Calculated properties

Formula, Space group, Method, Unscreened Drude plasma energy [eV], Q_LSP (−ε′/ε″) at 633 nm, Total solar absorptance of an opaque surface [%], Luminous transmittance T_lum for a 10 nm thin film [%], Mean imaginary part of the interband dielectric function from 800 to 2500 nm
Ag9In4, "P-43m, no. 215", DFT-r2SCAN, 4.56, 1.3, 22, 21, 75